Relaxed structures from a DFT study of Ga on In's site next to interstitial F in In2O3 (Ia-3)

They can include metastable forms and reference structures, such as a clean host or a free molecule. Learned potentials proposed many of the starting structures, and made any amorphous part.

A periodic cell (FGaIn63O96, net moment 1 μB), relaxed in HSE06:
161
Lattice="-10.1395 0 10.1395 -10.1395 0 -10.1395 0 -10.1395 -10.1395" pbc="T T T"
In -10.499 -10.117 -17.746
O -8.964 -9.002 -16.73
O -11.804 -8.936 -16.464
In -10.209 -7.558 -15.633
In -7.579 -9.741 -15.172
F -10.51 -9.183 -14.272
O -8.563 -7.904 -14.161
O -13.624 -8.95 -14.087
O -11.266 -6.588 -14.044
O -6.29 -8.943 -13.523
In -4.73 -10.127 -12.668
In -12.633 -7.626 -12.696
In -10.447 -5.095 -12.69
Ga -7.502 -7.572 -12.566
O -8.872 -6.253 -11.752
O -11.331 -9.059 -11.634
O -8.504 -8.922 -11.462
O -6.243 -6.718 -11.377
O -14.082 -8.574 -11.337
O -3.944 -8.568 -11.339
O -11.665 -6.28 -11.27
O -11.236 -3.523 -11.337
In -10.106 -7.625 -10.514
In -2.527 -9.797 -10.152
In -12.693 -9.804 -10.117
In -7.632 -5.423 -10.15
In -12.656 -4.736 -10.146
In -15.203 -7.603 -9.8
In -5.093 -7.624 -9.817
In -10.145 -2.532 -9.793
O -3.539 -6.263 -9.052
O -16.78 -8.944 -9.009
O -6.672 -8.943 -9.044
O -1.12 -8.562 -8.988
O -9.031 -6.646 -8.961
O -13.631 -6.266 -9.03
O -8.58 -3.874 -9.017
O -11.708 -1.194 -9.019
O -11.237 -8.572 -8.939
O -14.085 -3.507 -8.946
O -14.023 -9.02 -8.565
O -3.909 -9.031 -8.613
O -16.395 -6.187 -8.579
O -6.275 -6.186 -8.606
O -11.336 -3.949 -8.566
O -8.954 -1.099 -8.564
In -2.576 -7.59 -7.655
In -15.563 -10.132 -7.592
In -10.481 -10.137 -7.604
In -17.75 -7.596 -7.605
In -12.668 -7.605 -7.606
In -7.608 -7.604 -7.607
In -14.862 -5.067 -7.605
In -9.8 -5.068 -7.605
In -4.749 -5.062 -7.612
In -12.676 -2.524 -7.592
In -7.623 -2.518 -7.59
O -1.226 -6.154 -6.676
O -8.942 -9.022 -6.634
O -11.33 -6.191 -6.639
O -16.402 -3.955 -6.631
O -6.278 -3.943 -6.64
O -14.005 -1.112 -6.621
O -6.179 -8.571 -6.278
O -14.104 -6.642 -6.259
O -3.977 -6.614 -6.277
O -11.707 -8.946 -6.182
O -16.327 -8.563 -6.237
O -8.573 -6.257 -6.194
O -18.715 -6.222 -6.246
O -13.639 -3.879 -6.186
O -3.521 -3.862 -6.184
O -9.032 -3.496 -6.25
O -11.244 -1.548 -6.237
O -6.649 -1.174 -6.158
In -10.137 -7.611 -5.415
In -15.2 -2.53 -5.412
In -5.075 -2.523 -5.412
In -7.596 -9.796 -5.072
In -12.682 -5.435 -5.077
In -2.552 -5.392 -5.072
In -17.752 -4.738 -5.066
In -7.605 -4.723 -5.07
In -12.605 -0.318 -5.034
In -15.23 -7.59 -4.691
In -5.058 -7.609 -4.732
In -10.153 -2.543 -4.708
O -13.664 -8.945 -3.961
O -6.634 -6.261 -3.961
O -11.714 -3.936 -3.954
O -1.564 -3.861 -3.959
O -9.01 -8.574 -3.881
O -11.257 -6.661 -3.879
O -16.823 -6.288 -3.895
O -16.324 -3.518 -3.875
O -6.184 -3.502 -3.879
O -14.1 -1.564 -3.871
O -3.961 -1.559 -3.871
O -8.574 -1.086 -3.904
O -6.248 -9.026 -3.51
O -14.033 -6.184 -3.495
O -3.873 -6.198 -3.503
O -19.08 -3.95 -3.504
O -8.942 -3.918 -3.497
O -11.367 -1.29 -3.419
In -12.673 -7.61 -2.542
In -7.595 -7.607 -2.543
In -15.58 -5.083 -2.531
In -10.487 -5.074 -2.537
In -5.404 -5.077 -2.536
In -12.73 -2.604 -2.527
In -17.743 -2.536 -2.535
In -7.582 -2.525 -2.541
In -2.526 -2.539 -2.537
In -14.858 -0.009 -2.53
In -9.883 -0.13 -2.436
O -11.328 -9.03 -1.588
O -8.94 -6.181 -1.586
O -3.863 -3.963 -1.567
O -16.41 -1.123 -1.56
O -6.252 -1.127 -1.567
O -14.043 -3.988 -1.544
O -6.183 -6.641 -1.198
O -11.261 -3.523 -1.177
O -19.164 -1.568 -1.189
O -9.001 -1.596 -1.155
O -8.563 -8.946 -1.123
O -11.708 -6.27 -1.121
O -16.781 -3.899 -1.11
O -6.626 -3.88 -1.121
O -13.663 -1.212 -1.095
O -3.497 -1.197 -1.119
In -10.135 -7.604 -0.365
In -15.224 -2.539 -0.327
In -5.057 -2.542 -0.34
In -7.601 -5.415 -0.007
In -12.672 -4.735 0.007
In -17.75 -0.341 0.005
In -7.591 -0.33 -0.03
In -10.149 -2.546 0.364
O -8.568 -3.871 1.112
O -11.71 -1.198 1.122
O -9.02 -6.637 1.173
O -14.099 -3.505 1.201
O -16.337 -1.564 1.209
O -6.181 -1.56 1.187
O -11.342 -3.951 1.573
O -8.941 -1.099 1.552
In -9.791 -5.052 2.519
In -12.683 -2.53 2.541
In -7.6 -2.527 2.533
In -5.404 -0.009 2.536
O -14.024 -1.107 3.505
O -9.022 -3.483 3.875
O -11.262 -1.561 3.874
O -6.633 -1.192 3.952
In -12.679 -0.34 5.073
In -10.142 -2.53 5.41
O -8.568 -1.194 6.186
O -11.333 -1.111 6.633
In -9.788 -0.001 7.598

A periodic cell (FGaIn63O96, charge -1), relaxed in HSE06:
161
Lattice="-10.1395 0 10.1395 -10.1395 0 -10.1395 0 -10.1395 -10.1395" pbc="T T T"
In -10.507 -10.119 -17.753
O -8.976 -9.014 -16.731
O -11.822 -8.971 -16.521
In -10.151 -7.627 -15.5
In -7.572 -9.725 -15.151
F -11.098 -9.108 -14.198
O -13.714 -8.948 -14.102
O -8.756 -8.349 -13.975
O -11.252 -6.538 -14.024
O -6.245 -8.936 -13.537
In -9.796 -10.078 -12.727
In -4.727 -10.124 -12.668
In -12.609 -7.658 -12.728
Ga -7.577 -7.584 -12.678
In -10.458 -5.075 -12.674
O -8.889 -6.245 -11.781
O -11.31 -9.048 -11.617
O -6.272 -6.733 -11.395
O -8.486 -8.893 -11.349
O -14.075 -8.576 -11.342
O -3.938 -8.565 -11.344
O -11.676 -6.278 -11.262
O -11.246 -3.511 -11.334
In -10.101 -7.626 -10.508
In -2.53 -9.792 -10.152
In -7.633 -5.442 -10.176
In -12.675 -9.803 -10.129
In -12.663 -4.741 -10.147
In -15.202 -7.609 -9.803
In -5.107 -7.626 -9.834
In -10.144 -2.533 -9.791
O -3.536 -6.264 -9.056
O -6.661 -8.952 -9.019
O -16.784 -8.945 -9.009
O -1.118 -8.562 -9.01
O -9.031 -6.636 -8.96
O -13.639 -6.267 -9.024
O -8.575 -3.877 -9.028
O -11.709 -1.199 -9.027
O -11.24 -8.568 -8.925
O -14.088 -3.508 -8.949
O -14.022 -9.024 -8.57
O -3.911 -9.026 -8.622
O -16.399 -6.192 -8.574
O -6.275 -6.184 -8.612
O -11.337 -3.952 -8.568
O -8.955 -1.102 -8.566
In -2.56 -7.586 -7.655
In -15.563 -10.131 -7.591
In -17.76 -7.602 -7.59
In -12.672 -7.608 -7.605
In -7.605 -7.603 -7.612
In -14.866 -5.068 -7.604
In -9.796 -5.066 -7.609
In -4.747 -5.066 -7.616
In -12.677 -2.523 -7.59
In -7.621 -2.518 -7.589
O -8.944 -9.021 -6.637
O -11.33 -6.188 -6.641
O -1.198 -6.198 -6.634
O -16.403 -3.957 -6.628
O -6.276 -3.944 -6.64
O -14.019 -1.121 -6.628
O -6.187 -8.568 -6.271
O -14.102 -6.643 -6.257
O -3.978 -6.609 -6.282
O -9.031 -3.5 -6.254
O -11.706 -8.947 -6.183
O -16.321 -8.556 -6.244
O -8.569 -6.258 -6.195
O -18.71 -6.249 -6.197
O -13.642 -3.882 -6.188
O -3.517 -3.863 -6.187
O -11.252 -1.562 -6.235
O -6.642 -1.168 -6.164
In -10.138 -7.609 -5.421
In -15.199 -2.527 -5.408
In -5.077 -2.523 -5.412
In -7.601 -9.793 -5.073
In -12.682 -5.434 -5.076
In -2.539 -5.396 -5.077
In -17.748 -4.743 -5.053
In -7.607 -4.719 -5.068
In -12.611 -0.309 -5.028
In -15.231 -7.585 -4.685
In -5.072 -7.598 -4.733
In -10.153 -2.546 -4.698
O -13.645 -8.944 -3.966
O -6.637 -6.258 -3.957
O -1.572 -3.842 -3.963
O -8.573 -1.134 -3.95
O -9.022 -8.57 -3.882
O -11.253 -6.662 -3.883
O -16.825 -6.279 -3.879
O -11.718 -3.943 -3.949
O -16.32 -3.509 -3.873
O -6.19 -3.497 -3.876
O -14.083 -1.563 -3.869
O -3.961 -1.557 -3.874
O -6.284 -9.03 -3.498
O -14.025 -6.185 -3.495
O -3.866 -6.194 -3.507
O -19.083 -3.938 -3.498
O -8.941 -3.946 -3.496
O -11.306 -1.304 -3.394
In -12.668 -7.614 -2.548
In -7.6 -7.606 -2.54
In -15.584 -5.1 -2.523
In -10.488 -5.081 -2.539
In -5.403 -5.074 -2.539
In -12.698 -2.583 -2.518
In -17.741 -2.535 -2.537
In -7.613 -2.516 -2.533
In -2.532 -2.532 -2.538
In -14.87 -0.005 -2.533
O -11.327 -9.033 -1.596
O -8.94 -6.186 -1.577
O -3.87 -3.956 -1.567
O -16.41 -1.124 -1.56
O -6.251 -1.127 -1.572
O -14.036 -3.984 -1.55
O -6.182 -6.64 -1.195
O -11.253 -3.54 -1.169
O -19.163 -1.568 -1.19
O -9.018 -1.543 -1.191
O -8.564 -8.948 -1.12
O -11.707 -6.274 -1.125
O -16.78 -3.898 -1.111
O -6.635 -3.881 -1.122
O -13.664 -1.208 -1.095
O -3.499 -1.194 -1.12
In -10.133 -7.604 -0.365
In -15.218 -2.543 -0.333
In -5.068 -2.538 -0.343
In -7.601 -5.414 0.003
In -12.669 -4.737 0.007
In -17.749 -0.344 0.006
In -7.609 -0.323 -0.033
In -10.135 -2.53 0.335
O -8.575 -3.877 1.117
O -11.708 -1.203 1.118
O -9.019 -6.638 1.186
O -14.098 -3.506 1.2
O -16.335 -1.566 1.205
O -6.19 -1.564 1.185
O -11.336 -3.958 1.579
O -8.945 -1.109 1.56
In -9.799 -5.077 2.546
In -12.675 -2.536 2.537
In -7.604 -2.533 2.534
In -10.482 0.001 2.531
In -5.406 -0.006 2.532
O -14.018 -1.109 3.501
O -9.021 -3.498 3.881
O -11.256 -1.561 3.873
O -6.639 -1.193 3.953
In -12.677 -0.341 5.07
In -10.142 -2.531 5.411
O -8.57 -1.191 6.185
O -11.332 -1.107 6.632
In -9.789 -0.001 7.596

A periodic cell (FGaIn63O96, net moment 1 μB), relaxed in DD-r2SCAN (23.2% exact exchange):
161
Lattice="-10.079 0 10.079 -10.079 0 -10.079 0 -10.079 -10.079" pbc="T T T"
In -10.437 -10.057 -17.64
O -8.911 -8.954 -16.627
O -11.739 -8.88 -16.365
In -10.157 -7.518 -15.54
In -7.535 -9.686 -15.08
F -10.467 -9.136 -14.19
O -8.532 -7.865 -14.069
O -13.543 -8.894 -14.003
O -11.196 -6.551 -13.956
O -6.261 -8.886 -13.439
In -4.706 -10.064 -12.591
In -12.558 -7.58 -12.617
In -10.383 -5.064 -12.613
Ga -7.455 -7.52 -12.492
O -8.815 -6.214 -11.685
O -11.265 -9.006 -11.565
O -8.452 -8.866 -11.397
O -14 -8.522 -11.269
O -3.925 -8.516 -11.273
O -6.204 -6.677 -11.306
O -11.166 -3.501 -11.27
O -11.594 -6.244 -11.197
In -10.044 -7.582 -10.45
In -12.618 -9.746 -10.054
In -2.513 -9.739 -10.09
In -7.586 -5.389 -10.087
In -12.58 -4.708 -10.083
In -5.064 -7.577 -9.757
In -15.114 -7.557 -9.739
In -10.085 -2.515 -9.734
O -16.681 -8.888 -8.954
O -6.635 -8.886 -8.99
O -13.55 -6.23 -8.976
O -3.521 -6.225 -9
O -8.529 -3.848 -8.965
O -11.639 -1.188 -8.967
O -11.167 -8.519 -8.883
O -1.112 -8.51 -8.931
O -8.98 -6.605 -8.905
O -14.003 -3.485 -8.888
O -3.885 -8.979 -8.561
O -13.938 -8.968 -8.51
O -16.301 -6.147 -8.524
O -6.241 -6.145 -8.55
O -11.27 -3.927 -8.512
O -8.899 -1.089 -8.511
In -10.417 -10.076 -7.556
In -17.646 -7.551 -7.555
In -12.593 -7.56 -7.559
In -7.563 -7.557 -7.559
In -2.563 -7.542 -7.611
In -14.774 -5.036 -7.558
In -9.743 -5.037 -7.558
In -4.722 -5.031 -7.564
In -15.47 -10.071 -7.543
In -12.601 -2.507 -7.543
In -7.579 -2.502 -7.542
O -8.886 -8.97 -6.592
O -11.266 -6.151 -6.598
O -1.223 -6.113 -6.636
O -16.307 -3.935 -6.588
O -6.244 -3.921 -6.598
O -13.918 -1.099 -6.577
O -16.231 -8.51 -6.197
O -6.14 -8.519 -6.24
O -14.024 -6.603 -6.222
O -3.957 -6.574 -6.239
O -18.606 -6.191 -6.197
O -8.522 -6.221 -6.153
O -8.981 -3.475 -6.212
O -11.173 -1.538 -6.199
O -11.638 -8.89 -6.14
O -13.558 -3.853 -6.143
O -3.5 -3.837 -6.142
O -6.611 -1.17 -6.115
In -10.077 -7.565 -5.38
In -15.109 -2.513 -5.376
In -5.045 -2.509 -5.376
In -7.55 -9.737 -5.04
In -12.607 -5.402 -5.045
In -2.538 -5.36 -5.039
In -17.645 -4.712 -5.03
In -7.56 -4.696 -5.037
In -12.524 -0.313 -4.997
In -5.027 -7.564 -4.702
In -15.143 -7.54 -4.661
In -10.093 -2.529 -4.678
O -13.586 -8.888 -3.94
O -8.959 -8.521 -3.854
O -11.187 -6.622 -3.851
O -16.724 -6.25 -3.861
O -6.594 -6.226 -3.938
O -11.644 -3.911 -3.931
O -1.555 -3.837 -3.936
O -6.145 -3.481 -3.851
O -8.527 -1.082 -3.881
O -16.223 -3.493 -3.847
O -14.018 -1.554 -3.842
O -3.941 -1.549 -3.843
O -6.213 -8.975 -3.487
O -3.847 -6.158 -3.479
O -13.946 -6.143 -3.472
O -18.964 -3.927 -3.48
O -8.887 -3.898 -3.473
O -11.301 -1.284 -3.393
In -12.599 -7.564 -2.525
In -7.549 -7.561 -2.526
In -15.487 -5.052 -2.512
In -10.423 -5.044 -2.52
In -5.371 -5.046 -2.519
In -12.656 -2.592 -2.51
In -17.637 -2.519 -2.519
In -7.538 -2.51 -2.523
In -2.511 -2.523 -2.519
In -14.77 -0.009 -2.512
In -9.827 -0.128 -2.422
O -11.264 -8.978 -1.578
O -8.883 -6.14 -1.574
O -3.838 -3.941 -1.556
O -6.217 -1.117 -1.558
O -13.959 -3.968 -1.53
O -16.314 -1.112 -1.547
O -6.143 -6.601 -1.19
O -11.191 -3.502 -1.17
O -19.052 -1.557 -1.183
O -8.512 -8.889 -1.111
O -11.638 -6.234 -1.109
O -16.683 -3.871 -1.098
O -6.586 -3.854 -1.108
O -8.949 -1.587 -1.148
O -13.581 -1.207 -1.082
O -3.477 -1.191 -1.109
In -10.074 -7.558 -0.36
In -15.134 -2.523 -0.321
In -5.027 -2.526 -0.336
In -7.556 -5.381 -0.003
In -12.596 -4.707 0.01
In -17.644 -0.337 0.007
In -7.547 -0.325 -0.03
In -10.088 -2.53 0.363
O -8.517 -3.846 1.106
O -11.639 -1.192 1.115
O -8.971 -6.597 1.173
O -14.018 -3.482 1.2
O -16.238 -1.553 1.207
O -6.142 -1.549 1.183
O -8.885 -1.088 1.545
O -11.276 -3.929 1.567
In -9.733 -5.022 2.509
In -12.608 -2.515 2.528
In -7.554 -2.512 2.52
In -5.371 -0.008 2.523
O -13.939 -1.097 3.486
O -8.97 -3.463 3.852
O -11.192 -1.551 3.851
O -6.593 -1.187 3.933
In -12.604 -0.336 5.045
In -10.081 -2.514 5.38
O -8.517 -1.187 6.148
O -11.268 -1.101 6.595
In -9.731 0 7.554

A periodic cell (FGaIn63O96, charge -1), relaxed in DD-r2SCAN (23.2% exact exchange):
161
Lattice="-10.079 0 10.079 -10.079 0 -10.079 0 -10.079 -10.079" pbc="T T T"
In -10.443 -10.058 -17.645
O -8.919 -8.966 -16.628
O -11.748 -8.912 -16.414
In -10.095 -7.585 -15.406
In -7.526 -9.668 -15.058
F -11.044 -9.045 -14.1
O -13.634 -8.895 -14.021
O -8.711 -8.3 -13.886
O -11.181 -6.497 -13.939
O -6.213 -8.883 -13.452
In -9.737 -10.013 -12.653
In -12.528 -7.617 -12.655
In -4.701 -10.063 -12.59
Ga -7.534 -7.539 -12.6
In -10.395 -5.044 -12.596
O -8.834 -6.207 -11.712
O -11.241 -8.999 -11.543
O -8.43 -8.835 -11.278
O -13.991 -8.523 -11.276
O -3.918 -8.513 -11.276
O -6.233 -6.693 -11.326
O -11.176 -3.49 -11.266
O -11.606 -6.245 -11.191
In -10.04 -7.581 -10.442
In -12.599 -9.745 -10.066
In -2.515 -9.734 -10.089
In -7.589 -5.409 -10.114
In -12.587 -4.714 -10.085
In -5.078 -7.579 -9.774
In -15.111 -7.563 -9.744
In -10.083 -2.518 -9.731
O -16.683 -8.889 -8.956
O -6.62 -8.896 -8.964
O -1.109 -8.51 -8.951
O -13.558 -6.231 -8.971
O -3.517 -6.228 -9.004
O -8.523 -3.851 -8.975
O -11.64 -1.193 -8.973
O -11.17 -8.515 -8.867
O -8.98 -6.595 -8.902
O -14.007 -3.487 -8.891
O -3.885 -8.974 -8.567
O -6.241 -6.143 -8.558
O -13.936 -8.973 -8.517
O -16.303 -6.153 -8.52
O -11.272 -3.931 -8.515
O -8.9 -1.093 -8.514
In -10.418 -10.078 -7.56
In -12.597 -7.562 -7.557
In -7.56 -7.557 -7.564
In -2.545 -7.539 -7.607
In -14.778 -5.038 -7.557
In -9.739 -5.035 -7.561
In -4.72 -5.035 -7.569
In -15.469 -10.07 -7.543
In -17.655 -7.557 -7.542
In -12.601 -2.507 -7.542
In -7.576 -2.502 -7.541
O -8.888 -8.969 -6.595
O -1.194 -6.157 -6.594
O -11.265 -6.148 -6.599
O -16.308 -3.937 -6.585
O -6.241 -3.923 -6.599
O -13.93 -1.11 -6.584
O -16.222 -8.504 -6.206
O -6.148 -8.516 -6.232
O -14.022 -6.603 -6.219
O -3.958 -6.57 -6.244
O -18.602 -6.217 -6.154
O -8.518 -6.223 -6.153
O -8.98 -3.479 -6.217
O -11.18 -1.551 -6.198
O -11.637 -8.891 -6.14
O -13.561 -3.857 -6.146
O -3.497 -3.837 -6.145
O -6.603 -1.163 -6.121
In -10.078 -7.563 -5.386
In -15.108 -2.513 -5.372
In -5.047 -2.508 -5.377
In -7.556 -9.735 -5.041
In -12.607 -5.4 -5.043
In -2.524 -5.363 -5.045
In -17.644 -4.718 -5.02
In -7.561 -4.691 -5.035
In -12.534 -0.307 -4.992
In -5.041 -7.553 -4.703
In -15.142 -7.538 -4.656
In -10.091 -2.53 -4.669
O -13.566 -8.887 -3.943
O -8.971 -8.518 -3.854
O -11.184 -6.622 -3.855
O -16.73 -6.246 -3.854
O -6.598 -6.223 -3.934
O -11.648 -3.915 -3.926
O -1.564 -3.816 -3.939
O -8.522 -1.131 -3.929
O -16.22 -3.49 -3.845
O -6.15 -3.476 -3.848
O -14.002 -1.556 -3.84
O -3.941 -1.548 -3.846
O -6.25 -8.979 -3.474
O -3.839 -6.156 -3.482
O -13.941 -6.144 -3.471
O -18.968 -3.916 -3.475
O -8.885 -3.925 -3.473
O -11.24 -1.29 -3.372
In -12.594 -7.567 -2.53
In -7.555 -7.56 -2.522
In -15.492 -5.07 -2.504
In -10.425 -5.05 -2.522
In -5.369 -5.044 -2.522
In -12.623 -2.568 -2.5
In -17.634 -2.52 -2.52
In -7.568 -2.5 -2.516
In -2.517 -2.516 -2.52
In -14.782 -0.004 -2.515
O -11.262 -8.98 -1.583
O -8.884 -6.145 -1.565
O -3.844 -3.935 -1.555
O -6.216 -1.117 -1.56
O -13.951 -3.964 -1.537
O -16.314 -1.114 -1.548
O -6.143 -6.6 -1.188
O -11.183 -3.517 -1.163
O -19.052 -1.558 -1.184
O -8.968 -1.53 -1.186
O -8.513 -8.892 -1.108
O -11.637 -6.238 -1.113
O -16.681 -3.872 -1.099
O -6.595 -3.855 -1.11
O -13.582 -1.203 -1.083
O -3.478 -1.188 -1.108
In -10.072 -7.558 -0.36
In -15.128 -2.528 -0.327
In -5.037 -2.522 -0.338
In -7.556 -5.381 0.005
In -12.593 -4.709 0.009
In -17.643 -0.341 0.008
In -7.563 -0.319 -0.031
In -10.074 -2.513 0.334
O -8.524 -3.851 1.109
O -11.638 -1.197 1.113
O -8.969 -6.598 1.183
O -14.016 -3.483 1.198
O -16.235 -1.557 1.203
O -6.15 -1.554 1.183
O -11.27 -3.936 1.571
O -8.888 -1.098 1.553
In -9.741 -5.046 2.532
In -12.599 -2.52 2.525
In -7.558 -2.518 2.52
In -5.372 -0.005 2.521
O -13.932 -1.099 3.483
O -8.97 -3.477 3.857
O -11.186 -1.551 3.851
O -6.599 -1.188 3.935
In -12.601 -0.338 5.043
In -10.081 -2.515 5.38
O -8.519 -1.186 6.147
O -11.267 -1.097 6.595
In -9.731 0 7.554

A periodic cell (FGaIn63O96, net moment 1 μB), relaxed in r2SCAN:
161
Lattice="-10.1569 0 10.1569 -10.1569 0 -10.1569 0 -10.1569 -10.1569" pbc="T T T"
In -10.517 -10.13 -17.774
O -8.978 -9.017 -16.761
O -11.826 -8.946 -16.488
In -10.215 -7.57 -15.647
In -7.597 -9.746 -15.188
F -10.542 -9.218 -14.313
O -8.575 -7.924 -14.18
O -13.648 -8.964 -14.109
O -11.283 -6.604 -14.062
O -6.296 -8.956 -13.536
In -4.737 -10.145 -12.686
In -12.656 -7.638 -12.713
In -10.465 -5.104 -12.708
Ga -7.527 -7.593 -12.592
O -8.888 -6.266 -11.775
O -11.351 -9.074 -11.658
O -8.515 -8.938 -11.476
O -14.107 -8.587 -11.355
O -3.952 -8.579 -11.357
O -6.261 -6.733 -11.401
O -11.253 -3.527 -11.355
O -11.687 -6.29 -11.283
In -10.124 -7.64 -10.529
In -2.532 -9.812 -10.166
In -7.649 -5.433 -10.166
In -12.678 -4.743 -10.16
In -12.716 -9.821 -10.133
In -15.231 -7.616 -9.814
In -5.104 -7.636 -9.834
In -10.163 -2.534 -9.806
O -6.685 -8.956 -9.056
O -3.547 -6.272 -9.067
O -16.811 -8.958 -9.025
O -11.257 -8.585 -8.953
O -1.121 -8.572 -9.001
O -9.05 -6.657 -8.972
O -13.655 -6.276 -9.043
O -8.593 -3.879 -9.031
O -14.11 -3.51 -8.957
O -11.73 -1.194 -9.033
O -14.047 -9.036 -8.575
O -3.915 -9.045 -8.625
O -16.425 -6.195 -8.59
O -6.288 -6.194 -8.619
O -11.357 -3.954 -8.575
O -8.97 -1.098 -8.576
In -2.579 -7.599 -7.666
In -10.499 -10.154 -7.615
In -15.593 -10.148 -7.601
In -17.782 -7.609 -7.617
In -12.691 -7.618 -7.617
In -7.621 -7.615 -7.617
In -14.888 -5.075 -7.617
In -9.818 -5.075 -7.615
In -4.759 -5.069 -7.623
In -12.697 -2.525 -7.6
In -7.638 -2.518 -7.597
O -11.352 -6.199 -6.65
O -1.227 -6.161 -6.683
O -6.291 -3.948 -6.65
O -8.957 -9.038 -6.645
O -16.432 -3.961 -6.642
O -14.026 -1.108 -6.628
O -6.189 -8.583 -6.286
O -14.13 -6.655 -6.268
O -3.986 -6.626 -6.286
O -18.747 -6.231 -6.257
O -9.05 -3.501 -6.258
O -11.729 -8.96 -6.19
O -16.354 -8.574 -6.248
O -8.587 -6.268 -6.201
O -13.662 -3.884 -6.193
O -3.527 -3.867 -6.191
O -11.26 -1.549 -6.245
O -6.666 -1.172 -6.161
In -10.156 -7.623 -5.423
In -15.226 -2.534 -5.418
In -5.087 -2.525 -5.419
In -7.609 -9.812 -5.079
In -12.706 -5.444 -5.085
In -2.556 -5.402 -5.079
In -17.787 -4.744 -5.078
In -7.619 -4.73 -5.075
In -12.62 -0.314 -5.037
In -15.256 -7.609 -4.7
In -5.066 -7.622 -4.738
In -10.17 -2.545 -4.712
O -13.683 -8.959 -3.968
O -6.646 -6.273 -3.968
O -11.737 -3.94 -3.961
O -1.567 -3.869 -3.964
O -9.029 -8.586 -3.885
O -11.28 -6.673 -3.883
O -16.867 -6.308 -3.907
O -16.348 -3.533 -3.878
O -6.194 -3.507 -3.882
O -14.127 -1.568 -3.873
O -3.968 -1.563 -3.874
O -8.589 -1.091 -3.909
O -6.261 -9.043 -3.512
O -14.066 -6.193 -3.499
O -3.878 -6.207 -3.505
O -19.112 -3.958 -3.507
O -8.957 -3.927 -3.498
O -11.388 -1.292 -3.416
In -12.696 -7.623 -2.544
In -7.608 -7.619 -2.546
In -15.61 -5.096 -2.526
In -10.506 -5.082 -2.541
In -5.413 -5.085 -2.538
In -12.755 -2.611 -2.529
In -17.774 -2.541 -2.538
In -7.596 -2.528 -2.544
In -2.53 -2.543 -2.538
In -14.884 -0.009 -2.532
In -9.896 -0.123 -2.443
O -11.349 -9.046 -1.591
O -8.955 -6.19 -1.59
O -3.869 -3.97 -1.568
O -16.439 -1.125 -1.562
O -6.262 -1.128 -1.568
O -14.07 -3.999 -1.542
O -6.193 -6.653 -1.199
O -11.28 -3.528 -1.179
O -19.198 -1.572 -1.191
O -9.017 -1.6 -1.157
O -8.576 -8.96 -1.123
O -11.731 -6.28 -1.122
O -16.814 -3.905 -1.108
O -6.639 -3.885 -1.119
O -13.685 -1.215 -1.093
O -3.501 -1.198 -1.118
In -10.152 -7.617 -0.365
In -15.252 -2.543 -0.323
In -5.066 -2.546 -0.338
In -7.615 -5.422 -0.005
In -12.694 -4.743 0.01
In -17.78 -0.342 0.007
In -7.605 -0.33 -0.028
In -10.167 -2.549 0.364
O -8.582 -3.875 1.114
O -11.732 -1.2 1.125
O -9.039 -6.648 1.177
O -14.125 -3.508 1.207
O -16.366 -1.567 1.215
O -6.19 -1.562 1.193
O -11.364 -3.957 1.579
O -8.956 -1.098 1.558
In -9.811 -5.061 2.523
In -12.707 -2.534 2.548
In -7.613 -2.53 2.538
In -5.412 -0.007 2.543
O -14.049 -1.106 3.513
O -9.04 -3.486 3.881
O -11.28 -1.565 3.882
O -6.644 -1.195 3.963
In -12.701 -0.341 5.084
In -10.16 -2.534 5.422
O -8.579 -1.197 6.197
O -11.352 -1.112 6.648
In -9.805 -0.001 7.613
